DFT results

| crystal | space group | method | result |
|---|---|---|---|
| TcThAsN | #129 | r²SCAN | average atomic basin volume of thorium from Bader analysis 19.8 Å3; average atomic basin volume of technetium from Bader analysis 18.0 Å3; average atomic basin volume of arsenic from Bader analysis 22.2 Å3; average atomic basin volume of nitrogen from Bader analysis 13.4 Å3 |
| OsNi3Ce2 | #166 | r²SCAN | average atomic basin volume of cerium from Bader analysis 17.8 Å3; average atomic basin volume of nickel from Bader analysis 13.3 Å3; average atomic basin volume of osmium from Bader analysis 19.0 Å3 |
| cubic Laves phase Ni2Pu | - | r²SCAN | average atomic basin volume of plutonium from Bader analysis 18.6 Å3; average atomic basin volume of nickel from Bader analysis 13.0 Å3 |
| AlZnPd6 | #123 | r²SCAN | average atomic basin volume of palladium from Bader analysis 16.3 Å3; average atomic basin volume of zinc from Bader analysis 11.3 Å3; average atomic basin volume of aluminum from Bader analysis 6.9 Å3 |
| Ti6NiN4 | #63 | r²SCAN | average atomic basin volume of nickel from Bader analysis 19.7 Å3; average atomic basin volume of titanium from Bader analysis 9.1 Å3; average atomic basin volume of nitrogen from Bader analysis 11.4 Å3 |
| zinc telluride | #164 | r2SCAN+rVV10 | average atomic basin volume of zinc from Bader analysis 15.7 Å3; average atomic basin volume of tellurium from Bader analysis 40.7 Å3 |
| Yb2KF7 | #65 | r²SCAN | average atomic basin volume of potassium from Bader analysis 21.7 Å3; average atomic basin volume of ytterbium from Bader analysis 11.7 Å3; average atomic basin volume of fluorine from Bader analysis 16.1 Å3 |
| BaInSn | P3m1 | r²SCAN | average atomic basin volume of barium from Bader analysis 31.0 Å3; average atomic basin volume of indium from Bader analysis 35.2 Å3; average atomic basin volume of tin from Bader analysis 40.7 Å3 |
| MnRh3S4 | P-43m | r²SCAN | average atomic basin volume of manganese from Bader analysis 9.6 Å3; average atomic basin volume of rhodium from Bader analysis 18.6 Å3; average atomic basin volume of sulfur from Bader analysis 22.7 Å3 |
| Ga4HgP4Se | #160 | r²SCAN | average atomic basin volume of mercury from Bader analysis 24.8 Å3; average atomic basin volume of gallium from Bader analysis 15.0 Å3; average atomic basin volume of phosphorus from Bader analysis 26.0 Å3; average atomic basin volume of selenium from Bader analysis 27.9 Å3 |
| Ir5NiFe2 | #139 | r²SCAN | average atomic basin volume of iron from Bader analysis 9.1 Å3; average atomic basin volume of nickel from Bader analysis 10.4 Å3; average atomic basin volume of iridium from Bader analysis 15.7 Å3 |
| PtPd2Ni6 | #136 | r²SCAN | average atomic basin volume of nickel from Bader analysis 10.7 Å3; average atomic basin volume of palladium from Bader analysis 14.6 Å3; average atomic basin volume of platinum from Bader analysis 16.8 Å3 |
| InCu2Tb2 | #127 | r²SCAN | average atomic basin volume of terbium from Bader analysis 18.1 Å3; average atomic basin volume of copper from Bader analysis 20.3 Å3; average atomic basin volume of indium from Bader analysis 28.5 Å3 |
| Sr2GaN | Pnma | r2SCAN+rVV10 | average atomic basin volume of strontium from Bader analysis 20.6 Å3; average atomic basin volume of gallium from Bader analysis 37.5 Å3; average atomic basin volume of nitrogen from Bader analysis 17.9 Å3 |
| AgInSiS4 | I-4 | r²SCAN | average atomic basin volume of silver from Bader analysis 22.0 Å3; average atomic basin volume of indium from Bader analysis 18.9 Å3; average atomic basin volume of silicon from Bader analysis 5.8 Å3; average atomic basin volume of sulfur from Bader analysis 30.7 Å3 |
| La3Ag4Zn4 | Immm | r²SCAN | average atomic basin volume of lanthanum from Bader analysis 24.0 Å3; average atomic basin volume of silver from Bader analysis 23.2 Å3; average atomic basin volume of zinc from Bader analysis 19.7 Å3 |
| Zr2Pd2Al | P4/mbm | r²SCAN | average atomic basin volume of zirconium from Bader analysis 14.3 Å3; average atomic basin volume of palladium from Bader analysis 23.1 Å3; average atomic basin volume of aluminum from Bader analysis 18.1 Å3 |
| Ba2Ir2Ga | C2/c | r²SCAN | average atomic basin volume of barium from Bader analysis 25.8 Å3; average atomic basin volume of iridium from Bader analysis 27.4 Å3; average atomic basin volume of gallium from Bader analysis 19.1 Å3 |
| IrNi2ZnO6 | #146 | r2SCAN+U | average atomic basin volume of zinc from Bader analysis 8.9 Å3; average atomic basin volume of nickel from Bader analysis 8.5 Å3; average atomic basin volume of iridium from Bader analysis 10.8 Å3; average atomic basin volume of oxygen from Bader analysis 10.9 Å3 |
| V2SiO4 | #62 | r2SCAN+U | average atomic basin volume of vanadium from Bader analysis 10.5 Å3; average atomic basin volume of silicon from Bader analysis 2.9 Å3; average atomic basin volume of oxygen from Bader analysis 13.4 Å3 |
| LuLaS3 | #63 | r²SCAN | average atomic basin volume of lanthanum from Bader analysis 20.6 Å3; average atomic basin volume of lutetium from Bader analysis 13.7 Å3; average atomic basin volume of sulfur from Bader analysis 28.0 Å3 |
| Bi2Pd6Te | #71 | r²SCAN | average atomic basin volume of palladium from Bader analysis 18.7 Å3; average atomic basin volume of bismuth from Bader analysis 21.7 Å3; average atomic basin volume of tellurium from Bader analysis 21.1 Å3 |
| IrMgNd4 | #216 | r²SCAN | average atomic basin volume of neodymium from Bader analysis 28.4 Å3; average atomic basin volume of magnesium from Bader analysis 29.8 Å3; average atomic basin volume of iridium from Bader analysis 33.4 Å3 |
| HgSmRbTe3 | #63 | r2SCAN+rVV10 | average atomic basin volume of rubidium from Bader analysis 29.1 Å3; average atomic basin volume of samarium from Bader analysis 19.9 Å3; average atomic basin volume of mercury from Bader analysis 26.8 Å3; average atomic basin volume of tellurium from Bader analysis 45.7 Å3 |
| Al5PdSr | #123 | r²SCAN | average atomic basin volume of strontium from Bader analysis 16.8 Å3; average atomic basin volume of palladium from Bader analysis 34.8 Å3; average atomic basin volume of aluminum from Bader analysis 17.0 Å3 |
| SnCa | #63 | r²SCAN | average atomic basin volume of calcium from Bader analysis 16.2 Å3; average atomic basin volume of tin from Bader analysis 44.5 Å3 |
| Mn3WV2 | #123 | r²SCAN | average atomic basin volume of vanadium from Bader analysis 11.3 Å3; average atomic basin volume of tungsten from Bader analysis 16.9 Å3; average atomic basin volume of manganese from Bader analysis 13.5 Å3 |
| Ca4NiZn | C2/c | r²SCAN | average atomic basin volume of calcium from Bader analysis 19.8 Å3; average atomic basin volume of nickel from Bader analysis 40.2 Å3; average atomic basin volume of zinc from Bader analysis 56.1 Å3 |
| Bi2Sr6AsSe | #14 | r2SCAN+rVV10 | average atomic basin volume of strontium from Bader analysis 23.9 Å3; average atomic basin volume of bismuth from Bader analysis 69.6 Å3; average atomic basin volume of arsenic from Bader analysis 48.6 Å3; average atomic basin volume of selenium from Bader analysis 44.6 Å3 |
| Al6Sr2O11 | #58 | r²SCAN | average atomic basin volume of strontium from Bader analysis 17.4 Å3; average atomic basin volume of aluminum from Bader analysis 3.4 Å3; average atomic basin volume of oxygen from Bader analysis 15.5 Å3 |
| In3PdMg | #14 | r²SCAN | average atomic basin volume of magnesium from Bader analysis 6.5 Å3; average atomic basin volume of palladium from Bader analysis 24.2 Å3; average atomic basin volume of indium from Bader analysis 24.9 Å3 |
| Pt9MnHf2 | #123 | r²SCAN | average atomic basin volume of hafnium from Bader analysis 11.2 Å3; average atomic basin volume of manganese from Bader analysis 9.9 Å3; average atomic basin volume of platinum from Bader analysis 17.4 Å3 |